Computed values

We ran r2SCAN+rVV10//rev-vdW-DF2 on IrCl(CO)3(g) + 2 Al(CH3)3(g) → IrAl(s) + Al(CH3)2Cl(g) + 3 CO(g) + 4 CH3(g) (remark: this method missed its lab check, putting depositions too far uphill) and found that its reaction energy (electronic) is 5.23 eV, its Gibbs free energy of reaction at 200 °C and 1 bar partial pressure of each gas is 1.58 eV, its Gibbs free energy of reaction at 300 °C and 1 bar partial pressure of each gas is 0.92 eV and its Gibbs free energy of reaction at 400 °C and 1 bar partial pressure of each gas is 0.27 eV. When an O atom (neighbours In at 2.11 Å (which has 6 O), In at 2.12 Å (5 O), In at 2.25 Å (5 O), In at 2.26 Å (6 O)) in amorphous indium-gallium oxide (3:1 In:Ga) (pristine, quenched model 1, 1 eV broadening, energies calibrated against the measured ZnO peak) is calculated with r2SCAN with a full core hole (remark: not checked against measurements; a learned potential made the glass), the absolute height of the 1st of 4 peaks in the oxygen K-edge absorption spectrum is 1.20 Mb, the O K-edge absorption cross section at the 2nd of 4 peaks is 0.60 Mb, the peak absorption cross section σ_peak at the oxygen K edge (3rd peak out of 4) is 0.61 Mb and the absolute height of the 4th of 4 oxygen K-edge XAS peaks is 0.37 Mb. We ran harmonic transition-state theory on rev-vdW-DF2 on the conversion of adsorbed NH3 and adsorbed fluorine into adsorbed NH2 and adsorbed HF on Ni/Si-terminated NiSi(111) (remark: this method missed its lab check on barriers) and found that its log10 of the forward rate constant in s⁻¹ at 200 °C, per site at unit coverages is -2.3, its log10 of the forward rate constant in s⁻¹ at 300 °C, per site at unit coverages is 0.2 and its log10 of the forward rate constant in s⁻¹ at 400 °C, per site at unit coverages is 2.0. We ran r²SCAN on Bi on Ti's site at the I2 stacking fault on (0001) in Ti in P63/mmc and found that its nearest-neighbour distance of Bi at the site closest to the fault plane is 2.966 Å, its dNN(Bi) far from the fault is 2.952 Å and its defect relaxation volume away from the fault, in the bulk-like region is 6.6 Å^3. We ran r2SCAN+rVV10 on (0001)-oriented wurtzite AlN between shorted (111)-oriented platinum electrodes (8 cation planes thick, fcc Pt strained to fit the film, abrupt single-domain model, at the interface that the polarization points toward) (remark: not checked against measurements; an electrode reconstructed) and found that its film–electrode spacing, measured from the outermost cations to the first electrode plane is 2.37 Å, its buckling of the first electrode layer is 0.09 Å, its areal charge density σ of the nearer electrode half from Bader analysis is -6.86 e/nm², its ⟨q_Bader⟩ of the film's outermost N atoms is -2.36 e and its Δz_max of the film's N beyond its outermost cations is -0.60 Å. When the C2H5 + O → C2H4 + OH reaction with all species adsorbed on Ir(211) is calculated with harmonic transition-state theory on rev-vdW-DF2 (remark: this method missed its lab check on barriers), the log10 of the forward rate constant in s⁻¹ at 200 °C, per site at unit coverages is -1.2, the log10 of the forward rate constant in s⁻¹ at 300 °C, per site at unit coverages is 1.2, the log10 of the forward rate constant in s⁻¹ at 400 °C, per site at unit coverages is 3.0 and the base-10 logarithm of the per-site reverse rate constant in s⁻¹ at 300 °C and unit coverages is -2.0. We ran r2SCAN+rVV10 on polar orthorhombic (Pca21) Hf0.5Zr0.5O2 with Ge on 6.25% of the cation sites (clamped to the polar phase's (001) plane at -2% biaxial strain, in its own lowest orientation, one quasi-random Hf15Zr15Ge2O64 cell) (remark: not checked against measurements) and found that its pseudocubic lattice parameter, shortest axis is 4.917 Å, its intermediate pseudo-cubic cell parameter is 5.172 Å and its longest pseudocubic lattice parameter is 5.287 Å. We ran ωB97M-V/SMD//B3LYP-D4 with no outer waters on the [Ge(HPO4)(OH)3]⁻ anion in water (tetrahedral, singlet, ligand bound by 1 phosphoryl O, protonated at phosphoryl O; ligand, in any protonation state: phosphate) and found that its Wiberg bond order from Ge to the ligand's phosphoryl O is 0.70, its lowest Ge–hydroxide bond order (Wiberg) is 0.78 and its maximum Ge–OH Wiberg bond index is 0.81. When IM2 (aqueous Si–C cleavage by HF2⁻, Si(NH2)3-CH2SiH3 cluster model of SiCN) (3 further explicit waters, etchant at 1 mol/L, associative path; at this point: adduct) is calculated with B3LYP-D4/C-PCM, the Si-C bond distance (bond to the leaving group) is 1.943 Å. When the four-layer hexagonal inclusion on (111) in cubic C1 Si1 in F-43m (interface pair recurring every 55 Å) is calculated with r²SCAN (remark: not checked against measurements; not converged with the faults' spacing), the calculated band-gap shrinkage is 0.143 eV, the ΔEv relative to the perfect crystal is 0.140 eV and the conduction band offset relative to the perfect crystal (positive upward) is -0.003 eV. When a single Mg-for-Si substitution in the terminating Si plane of CoSi2(111) is calculated with rev-vdW-DF2, the Δz of Mg from the topmost clean-surface atoms (positive outward) is 0.56 Å, the Mg offset from the lattice site is 0.56 Å, the distance between Mg and the closest Co atom is 2.57 Å, the distance between Mg and the closest Si atom is 2.96 Å, the net charge on magnesium (Bader partitioning) is 1.27 e and the maximum host-atom displacement is 0.05 Å. We ran HSE06-D3(BJ)//r2SCAN+rVV10 on the reaction CaCl2* → Ca vacancy + CaCl2(g) at a top Ca atom (originally bonded to 7 F) on (111) surface of CaF2 (1.52 nm² supercell) (remark: not checked against measurements) and found that its desorption energy (E_des) of the etch product is 6.43 eV. When a Ca_{W} center in tungstenite (WS2) in P6_3/mmc is calculated with DD-RSH-CAM, the distance between Ca and its nearest neighbor S in the 0 charge state is 2.57 Å, the Ca dopant offset from the lattice site at q = 0 is 0.00 Å, the distance between Ca and its nearest neighbor S in the -1 charge state is 2.56 Å and the Ca dopant offset from the lattice site at q = -1 is 0.01 Å. We ran r²SCAN on an Ag_{Mo} center in cubic Mo in Im-3m (remark: not checked against measurements) and found that its Ag defect formation energy (reference: elemental bulk Ag) is 2.06 eV. We ran ωB97X-D3(BJ) on gaseous WO2F2⁺ (doublet, cation of: difluorodioxotungsten) and found that its net atomic charge of tungsten in the Hirshfeld scheme is 1.26 e, its min. signed Hirshfeld charge on one O atom is -0.09 e, its most positive oxygen Hirshfeld atomic charge is -0.01 e, its Hirshfeld charge per F atom is -0.08 e, its Hirshfeld atomic spin population of tungsten is -0.11 and its minimum Hirshfeld atomic spin population ρs(O) is 0.32. When the gas-phase ion-pair formation e⁻ + Sn(NMe2)4 → Sn(NMe2)3⁺ + NMe2⁻ + e⁻ is calculated with r2SCAN-D4//ωB97X-D3(BJ) (remark: not checked against measurements), the 0 K thermochemical threshold energy is 7.99 eV. When Ti in place of one Ir atom 0.6 Å below the Si-terminated IrSi(011) surface (axes b < a < c) is calculated with RPBE on rescaled rev-vdW-DF2 geometries (remark: the same calculation in rev-vdW-DF2 missed its lab check on pure metals), the energy to replace one iridium atom with titanium using the elemental solids as reservoirs is 0.35 eV and the segregation energy relative to the equivalent site 3.5 Å below the surface (negative if this site is favored) is 0.38 eV. When the reaction O-H* + Ru(tmm)(CO)3 → O-Ru(CO)3(tmm·H)* (Ru(tmm)(CO)3 = tricarbonyl(trimethylenemethane)ruthenium) at a full inhibitor layer of butyl(dimethylamino)dimethylsilane (bound by SiMe2(nBu)(NMe2) + H* → SiC6H15* + C2H7N; 2.1 per nm²), less one molecule per cell, on amorphous SiO2 with 4.1 OH per nm² (1.45 nm² cell, gas at 10 Pa) is calculated with transition-state theory on rev-vdW-DF2//r2SCAN+rVV10 (remark: not checked against measurements; from a constrained structure, not a true saddle; one patch of a glass that a learned potential made; the slab has a lower form; with estimated vibrations), the Arrhenius activation energy referenced to the adsorbed state at 250 °C is 1.17 eV, the log10 of the forward rate constant from the adsorbed state (s⁻¹) at 250 °C is 0.7, the log10 of the rate constant of the reverse reaction in s⁻¹ at 250 °C is 2.7 and the log10 of the forward turnover frequency in s⁻¹ at 250 °C, neglecting the reverse reaction is -8.3. We ran r²SCAN on an O atom (bonded to 3 In and 1 Ga; 2.91 Å from the defect) at an O vacancy holding one H (charge -1; as H on metal; the missing O was bonded to 2 In and 1 Ga; nearest metals Zn at 1.7 Å, In at 2.0 Å, In at 2.5 Å, Zn at 3.0 Å and Ga at 3.5 Å) in InGaZnO4 quenched into the amorphous state at 270 K ps⁻¹ (remark: such values missed their lab check; a learned potential made the glass; it may ionize in a larger cell; metals trap two of the electrons, and in HSE06 such forms are almost never as stable as charge +1) and found that its C_Q (e²qQ/h) of ¹⁷O is 2.07 MHz and its electric field gradient asymmetry parameter is 0.39. We ran r2SCAN-D4//PBE0-D3(BJ) on the gas-phase reaction InMe2(NiPr2) → InHMe2 + iPrN=CMe2 (remark: not checked against measurements) and found that its reaction enthalpy at 298 K is 83.7 kJ/mol. We ran RPBE//rev-vdW-DF2 on the reaction Ni(cyclo[CCHCHCHCH])* → Ni* + cyclo[CCHCHCHCH]* on Ni(111) (remark: the saddle has no imaginary mode on a rigid slab) and found that its energy barrier for the surface reaction from the adsorbed initial state is 0.78 eV. We ran RPBE//r2SCAN+rVV10 on the reaction Ge2H6(g) + H* → GeH3* + GeH4(g) (exchange with a surface group; the molecule's Ge atom gives one of its own H atoms to the leaving group, and takes the surface's) at a surface Ge atom on H-covered Ge(001)-2×1 (2.56 nm² supercell) (remark: not checked against measurements) and found that its transition-state energy relative to the adsorbed state is 1.23 eV, its apparent activation energy (TS relative to the separated reactants) is 1.61 eV, its Ea,rev (from adsorbed products) is 1.54 eV and its effective energy barrier including the desorption step (largest climb from any state to any later state) is 1.61 eV. When a Si vacancy near the interface of SiO2 on Si(001) (model 3) (2.0 Å into the Si from interface 2, at a site bonded to 4 Si) is calculated with HISS (remark: one site in one model; shallow levels aren't counted; the defect moves or rebonds away from this site; includes a wider rearrangement of the stack), the stable defect charge state q from VBM to CBM of Si is 0.00 e. When CH3CH2CH2N(CH3)CH3/θ-CuAl2(001) (Al-terminated) is calculated with rev-vdW-DF2 (remark: this method missed its lab check on binding energies), the harmonic-oscillator adsorption free energy at 10 Pa, 200 °C is 0.34 eV, the harmonic-oscillator adsorption free energy at 10 Pa, 300 °C is 0.61 eV and the harmonic-oscillator adsorption free energy at 10 Pa, 400 °C is 0.88 eV.